DFT results

According to DFT (LDA), Mn$_3$Ir (P6$_3$/mmc) (at 2 GPa) has a calculated band gap E$_g$ of 0.00 eV. Measurements on Mn3Ir (L12 (AuCu3 type), Pm-3m) at ambient pressure find a band gap of 0 eV (metallic, no gap).